{"formula": "μ-W₆Fe₇", "xc": "r²SCAN", "resistivity times mean free path along worst axis [×10⁻¹⁶ Ω m²]": 21.7}